First-principles data

According to PBEsol, NbNi9Cu2 (space group P4/mmm) has a density of states within about 0.4 eV of the Fermi energy of 1.163 states/eV per atom, a spin polarisation of the electronic states near the Fermi level of -35.52 % and a largest atomic spin magnetic moment of 0.566 μB.
At the r²SCAN level, Sc₇MoN₈ (space group #123) (far configuration) shows a density of states within about 0.4 eV of the Fermi energy of 0.193 states/eV per atom.
According to PBEsol, Sr₂AgCu₃Sb₄ (space group #115) has a density of states within about 0.4 eV of the Fermi energy of 0.297 states/eV per atom.
According to HSE06, a neutral missing Sc atom (VSc) (next to 6 Ga and 1 Ge) in Sc₄Ga₃Ge (space group #25) (32-atom supercell) has a density of states within about 0.4 eV of the Fermi energy of 0.536 states/eV per atom.
According to r²SCAN+rVV10, neutral interstitial O (Oᵢ) in AgNiTe₂ (space group #166) (28-atom supercell) has a density of states within about 0.4 eV of the Fermi energy of 0.511 states/eV per atom.
At the rVV10 level, Zr3MoRh2 (space group P4/mmm) shows a density of states within about 0.4 eV of the Fermi energy of 0.713 states/eV per atom.
At the PBEsol level, Li at a substitutional site (LiMo) in body-centered cubic Mo (1 in every 32 substituted) (remark: doubtful) shows a density of states within about 0.4 eV of the Fermi energy of 0.597 states/eV per atom.
According to PBEsol, a neutral La vacancy (site 1 of 5) in MgLa14Bi (space group P4/mmm) (32-atom cell) has a density of states within about 0.4 eV of the Fermi energy of 1.408 states/eV per atom.